First-principles data

Cs2 Li3 O4 V1 (space group Ibam, #72) by r2SCAN+U -> rigidity modulus 24 GPa, Young's modulus 62 GPa
Os1 Te1 Zr1 (space group F-43m, #216) by DFT-r2SCAN -> rigidity modulus 73 GPa, Young's modulus 191 GPa
Ag3 Hg1 O4 V1 (space group P1, #1) by DFT-r2SCAN -> rigidity modulus 19 GPa, Young's modulus 54 GPa
Rh2 Se4 Zn1 (space group Fd-3m, #227) by r2SCAN+rVV10 -> rigidity modulus 39 GPa, Young's modulus 103 GPa
LaScTe2 (space group R-3m) by DFT-r2SCAN -> rigidity modulus 25 GPa, Young's modulus 67 GPa
YSiS (space group P3m1) by DFT-PBEsol -> rigidity modulus 48 GPa, Young's modulus 124 GPa
AcGaN2 (space group P3121) by DFT-r2SCAN -> rigidity modulus 66 GPa, Young's modulus 170 GPa
Re1 S6 V1 W1 (space group P63/m, #176) by r2SCAN+rVV10 -> rigidity modulus 33 GPa, Young's modulus 82 GPa
SnBi2 (space group P-3m1) by r2SCAN+rVV10 -> rigidity modulus 22 GPa, Young's modulus 58 GPa
F1 O1 Y1 (space group C2/c, #15) by DFT-r2SCAN -> rigidity modulus 63 GPa, Young's modulus 161 GPa
Be1 Ca2 Pd6 (space group Fm-3m, #225) by DFT-r2SCAN -> rigidity modulus 34 GPa, Young's modulus 91 GPa
MgHgZn2Se4 (space group I-42m) by r2SCAN+rVV10 -> rigidity modulus 21 GPa, Young's modulus 55 GPa
Ge1 Pd7 (space group Fm-3m, #225) by DFT-r2SCAN -> rigidity modulus 40 GPa, Young's modulus 112 GPa
Ga1 Li1 O6 Si1 Ti1 (space group Cm, #8) by DFT-PBEsol -> rigidity modulus 73 GPa, Young's modulus 193 GPa
Mg2 S1 Se1 (space group R-3m, #166) by DFT-r2SCAN -> rigidity modulus 51 GPa, Young's modulus 124 GPa
As2 In4 Se9 (space group P31m, #157) by r2SCAN+rVV10 -> rigidity modulus 19 GPa, Young's modulus 48 GPa
In1 Mg2 N4 Sb1 (space group I-42m, #121) by DFT-r2SCAN -> rigidity modulus 64 GPa, Young's modulus 166 GPa
ThRu2P2 (space group Pnma) by DFT-r2SCAN -> rigidity modulus 117 GPa, Young's modulus 293 GPa
Th3P4-type Th3Sb4 by DFT-r2SCAN -> rigidity modulus 45 GPa, Young's modulus 113 GPa
Co1 Ga2 Ge1 Ni2 (space group Cmmm, #65) by DFT-r2SCAN -> rigidity modulus 90 GPa, Young's modulus 226 GPa
Sm2Gd2Cu2TiO10 (space group P21/c) by r2SCAN+U -> rigidity modulus 72 GPa, Young's modulus 188 GPa
Ti2Nb2C3N (space group R-3m) by DFT-r2SCAN -> rigidity modulus 203 GPa, Young's modulus 495 GPa
Be1 P2 Si1 (space group Pmc21, #26) by DFT-r2SCAN -> rigidity modulus 75 GPa, Young's modulus 180 GPa
Cr2 Ni1 O7 (space group P63/m, #176) by r2SCAN+U -> rigidity modulus 23 GPa, Young's modulus 54 GPa